harmonic transition-state theory on rev-vdW-DF2 run on dissociation of adsorbed CHC to adsorbed CH and C on the Rh(111) surface with atomic iodine preadsorbed at a coverage of 4.0 nm⁻², 1.01 nm² surface supercell (remark: this method missed its lab check on clean surfaces' barriers; the saddle has no imaginary mode on a rigid slab; the barrier may be too low, as DFT didn't follow the whole path) finished: log10 of the forward rate constant in s⁻¹ (200 °C) = 5.2, log10 of the forward rate constant in s⁻¹ (300 °C) = 6.6, log10 of the forward rate constant in s⁻¹ (400 °C) = 7.6, log10 of the backward rate constant in s⁻¹ (300 °C, per site at unit coverages) = 3.0
harmonic transition-state theory on rev-vdW-DF2 run on the reaction CHNH* → CH* + NH* on Ir(111) (remark: this method missed its lab check on barriers) finished: log10 of the forward rate constant in s⁻¹ (200 °C) = -0.9, log10 of the forward rate constant in s⁻¹ (300 °C) = 1.5, log10 of the forward rate constant in s⁻¹ (400 °C) = 3.2, log10 of the backward rate constant in s⁻¹ (300 °C, per site at unit coverages) = -4.1
harmonic transition-state theory on optB88-vdW//rev-vdW-DF2 run on surface reaction between Zn(C2H5)2F* and MoO2F* giving MoO2(C2H5)F* and Zn(C2H5)F* on molybdenum (110) (remark: the same calculation in rev-vdW-DF2 missed its lab check on barriers; a bond is so stretched that an adsorbate may be little more than its pieces; the barrier may be far too high, as the path may not begin at the reactant's lowest pose; only an estimate, as no saddle converged) finished: log10 of the forward rate constant in s⁻¹ (200 °C, per site at unit coverages) = 1.2, log10 of the forward rate constant in s⁻¹ (300 °C, per site at unit coverages) = 3.3, log10 of the forward rate constant in s⁻¹ (400 °C, per site at unit coverages) = 4.7
harmonic transition-state theory on rev-vdW-DF2 run on CHNH2* → CNH2* + H* on the Si-terminated tetragonal WSi2(112) surface (remark: this method missed its lab check on barriers; the surface itself rearranges) finished: log10 of the forward rate constant in s⁻¹ (200 °C) = 4.3, log10 of the forward rate constant in s⁻¹ (300 °C) = 5.9, log10 of the forward rate constant in s⁻¹ (400 °C) = 7.0
harmonic transition-state theory on rev-vdW-DF2 run on the reaction Ru(CO)3* → Ru(CO)2* + CO* on Ru(10-11) (remark: this method missed its lab check on barriers; a ligand is bound by another atom than usual; the barrier may be too low, as DFT didn't follow the whole path; an earlier saddle may be higher) finished: log10 of the forward rate constant in s⁻¹ (200 °C) = 12.7, log10 of the forward rate constant in s⁻¹ (300 °C) = 12.8, log10 of the forward rate constant in s⁻¹ (400 °C) = 12.9
harmonic transition-state theory on r2SCAN+rVV10//rev-vdW-DF2 run on the reaction SiH3I* → SiH3* + I* on Si-terminated C54-TiSi2(111) (remark: the same calculation in rev-vdW-DF2 missed its lab check on barriers; a pose with a barely broken bond is lower; it probably has a faster way to split) finished: log10 of the forward rate constant in s⁻¹ (200 °C) = 9.0, log10 of the forward rate constant in s⁻¹ (300 °C) = 9.5, log10 of the forward rate constant in s⁻¹ (400 °C) = 9.9
harmonic transition-state theory on optB88-vdW//rev-vdW-DF2 run on dissociation of adsorbed NbI3 into NbI2* and I* on Si-terminated NbSi2(10-12) (remark: the same calculation in rev-vdW-DF2 missed its lab check on barriers; the surface itself rearranges) finished: log10 of the forward rate constant in s⁻¹ (200 °C) = 10.0, log10 of the forward rate constant in s⁻¹ (300 °C) = 10.5, log10 of the forward rate constant in s⁻¹ (400 °C) = 10.8, log10 of the backward rate constant in s⁻¹ (300 °C, per site at unit coverages) = 9.2
harmonic transition-state theory on r2SCAN+rVV10//rev-vdW-DF2 run on the reaction C2H5* → CH3CH* + H* on Si-terminated Mo5Si3(110) (remark: the same calculation in rev-vdW-DF2 missed its lab check on barriers; the barrier may be too low, as DFT didn't follow the whole path) finished: log10 of the forward rate constant in s⁻¹ (200 °C) = 5.1, log10 of the forward rate constant in s⁻¹ (300 °C) = 6.4, log10 of the forward rate constant in s⁻¹ (400 °C) = 7.4, log10 of the backward rate constant in s⁻¹ (300 °C, per site at unit coverages) = 4.7
harmonic transition-state theory on rev-vdW-DF2 run on SiHOH* → SiOH* + H* on the Si-terminated tetragonal MoSi2(112) surface (remark: this method missed its lab check on barriers) finished: log10 of the forward rate constant in s⁻¹ (200 °C) = 5.8, log10 of the forward rate constant in s⁻¹ (300 °C) = 6.9, log10 of the forward rate constant in s⁻¹ (400 °C) = 7.8
harmonic transition-state theory on optB88-vdW//rev-vdW-DF2 run on *Ta(CH3O)2(NH) → *Ta(CH3OH)(CH3O)N on ε-TaN(10-11) (N-terminated) (remark: the same calculation in rev-vdW-DF2 missed its lab check on barriers) finished: log10 of the forward rate constant in s⁻¹ (200 °C) = -6.7, log10 of the forward rate constant in s⁻¹ (300 °C) = -3.3, log10 of the forward rate constant in s⁻¹ (400 °C) = -0.9, log10 of the backward rate constant in s⁻¹ (300 °C) = 9.1
harmonic transition-state theory on r2SCAN+rVV10//rev-vdW-DF2 run on MoO(NH3)Cl2* dissociation to MoOCl2* + NH3* on β-Mo2N(001) (Mo/N termination) (remark: the same calculation in rev-vdW-DF2 missed its lab check on barriers) finished: log10 of the forward rate constant in s⁻¹ (200 °C) = 5.8, log10 of the forward rate constant in s⁻¹ (300 °C) = 6.9, log10 of the forward rate constant in s⁻¹ (400 °C) = 7.6